DFT results

Q: What does r²SCAN give for Sr₄Mg₃Zn (space group P4/mmm, No. 123)?
A: The reflectance (450 nm) is 58 %, the reflectance (550 nm) is 60 %, the reflectance (633 nm) is 58 % and the reflectance (650 nm) is 57 %.

Task: estimate the r²SCAN result for LaMgIn (space group Imma, No. 74).
Answer: reflectance (450 nm) 55 %, reflectance (550 nm) 63 %, reflectance (633 nm) 65 % and reflectance (650 nm) 65 %